Computed values

| Formula | Case | Functional | As-O distance (center to ligand) [Å] | O-As-O angle [degrees] |
|---|---|---|---|---|
| gaseous As(OEt)2 | name: diethoxoarsenic | ωB97X-D3(BJ) | 1.776 | 100 |